{"formula": "GeS₂Sc₄", "sg": "Cmcm", "xc": "r²SCAN", "bulk modulus [GPa]": 95}
{"formula": "Ra2HBr2F", "sg": "P4/nmm", "xc": "r²SCAN", "bulk modulus [GPa]": 34}
{"formula": "Fe5Pt4", "sg": "I4/mmm", "xc": "r²SCAN", "bulk modulus [GPa]": 208}
{"formula": "Co₆Ga₃GeMn₆", "sg": "R3m", "xc": "r²SCAN", "bulk modulus [GPa]": 146}
{"formula": "ordered ZnTe₀.₂Se₀.₈", "sg": "R3m", "xc": "r2SCAN+rVV10", "bulk modulus [GPa]": 64}
{"formula": "LaSb₃Te₆", "sg": "P2₁/m", "xc": "r2SCAN+rVV10", "bulk modulus [GPa]": 29}
{"formula": "wurtzite AsIn", "sg": "P6₃mc", "xc": "r2SCAN+rVV10", "bulk modulus [GPa]": 60, "measured": "AsIn (zincblende, F-43m): bulk modulus 60 GPa"}
{"formula": "MoO₆V₃", "sg": "R32", "xc": "r²SCAN", "bulk modulus [GPa]": 217}